Q: What does PET-MAD-S 1.6 (machine-learned potential) give for aluminum arsenide (+2.25% uniaxial strain along [111], other dimensions held)?
A: The strain energy per atom is 4.909 meV/atom and the applied uniaxial stress (σ > 0 for tension) is 2.996 GPa.

Task: estimate the GFN1-xTB (tight binding) result for B2NAs (P-4m2, tetragonal) (-1% biaxial strain in the (001) plane).
Answer: strain energy per atom 2.726 meV/atom and average in-plane normal stress (+ tensile, − compressive) -4.629 GPa

Q: What does PET-OMat-S (machine-learned potential) give for rhombohedral molybdenum diboride (+1% biaxial strain in the (0001) plane)?
A: The strain energy per atom is 3.483 meV/atom and the average in-plane normal stress (+ tensile, − compressive) is 5.934 GPa.

Q: What does PET-MAD-S 1.6 (machine-learned potential) give for rock-salt barium selenide (Fm-3m, cubic) (+0.5% biaxial strain in the (001) plane)?
A: The strain energy per atom is 0.587 meV/atom and the average in-plane normal stress (+ tensile, − compressive) is 0.491 GPa.

Q: What does SevenNet-l3i5 (machine-learned potential) give for Zn2CaSb2 (P-3m1, trigonal) (+1% biaxial strain in the (0001) plane)?
A: The strain energy per atom is 1.153 meV/atom and the average in-plane normal stress (+ tensile, − compressive) is 0.697 GPa.

Q: What does PET-OMAD-S (machine-learned potential) give for Al3AsSb2 (P3m1) (-1.5% uniaxial strain along [0001])?
A: The strain energy per atom is 1.806 meV/atom and the applied uniaxial stress (σ > 0 for tension) is -1.433 GPa.

Task: estimate the PBE result for alpha-germanium telluride (R3m, rhombohedral) (-3% biaxial strain in the (0001) plane).
Answer: strain energy per atom 14.47 meV/atom and average in-plane normal stress (+ tensile, − compressive) -2.789 GPa

Task: estimate the LDA result for NaCl-type calcium sulfide (+0.8% biaxial strain in the (001) plane).
Answer: strain energy per atom 1.458 meV/atom and average in-plane normal stress (+ tensile, − compressive) 1.321 GPa

Q: What does PBEsol give for HfSiC2 (R3m, rhombohedral) (-2.4% biaxial strain in the (0001) plane)?
A: The strain energy per atom is 16.99 meV/atom and the average in-plane normal stress (+ tensile, − compressive) is -9.069 GPa.

Task: estimate the PET-OMat-S+D3(BJ) (machine-learned potential) result for SiSn (P-6m2) (-2.4% biaxial strain in the (0001) plane).
Answer: strain energy per atom 14.33 meV/atom and average in-plane normal stress (+ tensile, − compressive) -3.656 GPa

Task: estimate the WC result for rutile-type magnesium hydride (+4.5% shear strain between [001] and [100]).
Answer: strain energy per atom 2.320 meV/atom and τ 1.646 GPa

Task: estimate the PBE+D3 result for body-centered tetragonal indium (-2.4% uniaxial strain along [100]) (remark: doubtful: the k-mesh, or the interpolation on it, may be too coarse).
Answer: strain energy per atom 0.804 meV/atom and applied uniaxial stress (σ > 0 for tension) -0.631 GPa

Task: estimate the MEAM (force field) result for rock-salt niobium monocarbide (-1.2% uniaxial strain along [110]).
Answer: strain energy per atom 2.347 meV/atom and applied uniaxial stress (σ > 0 for tension) -5.280 GPa

Task: estimate the SCAN result for K2PdBr4 (P4/mmm) (+1% uniaxial strain along [001]).
Answer: strain energy per atom 0.138 meV/atom and applied uniaxial stress (σ > 0 for tension) 0.177 GPa

Q: What does PBE+D3(BJ) give for zinc-blende InP (F-43m) (-1.5% uniaxial strain along [111])?
A: The strain energy per atom is 1.953 meV/atom and the applied uniaxial stress (σ > 0 for tension) is -1.586 GPa.

Q: What does PBEsol give for HgMgS2 (P-4m2, tetragonal) (-1% biaxial strain in the (001) plane)?
A: The strain energy per atom is 0.729 meV/atom and the average in-plane normal stress (+ tensile, − compressive) is -0.476 GPa.

Q: What does SevenNet-0 (machine-learned potential) give for AlBN2 (R3m, rhombohedral) (+1.6% biaxial strain in the (0001) plane, other dimensions held)?
A: The strain energy per atom is 7.215 meV/atom and the average in-plane normal stress (+ tensile, − compressive) is 8.456 GPa.

Task: estimate the rigid-ion Morse (force field) result for zinc oxide (-2.4% biaxial strain in the (0001) plane).
Answer: strain energy per atom 8.653 meV/atom and average in-plane normal stress (+ tensile, − compressive) -5.147 GPa

Q: What does rigid-ion Morse (force field) give for Cu2O (Pn-3m) (+1.5% biaxial strain in the (001) plane, other dimensions held)?
A: The strain energy per atom is 3.790 meV/atom and the average in-plane normal stress (+ tensile, − compressive) is 2.992 GPa.

Q: What does PET-MAD-S 1.6 (machine-learned potential) give for B2 ScRu (Pm-3m) (+1% biaxial strain in the (001) plane)?
A: The strain energy per atom is 2.803 meV/atom and the average in-plane normal stress (+ tensile, − compressive) is 2.624 GPa.

Q: What does RPBE give for layered LCO (R-3m, rhombohedral) (+1.5% biaxial strain in the (0001) plane)?
A: The strain energy per atom is 4.234 meV/atom and the average in-plane normal stress (+ tensile, − compressive) is 5.157 GPa.

Q: What does GFN1-xTB (tight binding) give for ruthenium(IV) oxide (P42/mnm, tetragonal) (+1% uniaxial strain along [110])?
A: The strain energy per atom is 0.933 meV/atom and the applied uniaxial stress (σ > 0 for tension) is 2.055 GPa.

Q: What does PET-MAD-S 1.6 (machine-learned potential) give for InScN2 (P4/mmm, tetragonal) (+1.2% shear strain between [001] and [110])?
A: The strain energy per atom is 0.757 meV/atom and the τ is 1.650 GPa.

Task: estimate the PET-OMat-S+D3(BJ) (machine-learned potential) result for brucite MgH2O2 (+3% biaxial strain in the (0001) plane).
Answer: strain energy per atom 8.639 meV/atom and average in-plane normal stress (+ tensile, − compressive) 5.542 GPa